DFT results

compound & system & method & remark & vacuum-level shift ΔE_vac from the unmodified surface, with the slab-interior potential as reference [eV] \\
\hline
amorphous HfO2 with 5.0 Cl per nm² put in place of OH, relative to a starting surface with 6.7 OH per nm² & lateral cell area of 1.20 nm² & HSE06//r²SCAN+rVV10 & a rebuilt layer, which a real surface needn't reach; one patch of a glass that a learned potential made & 2.01 \\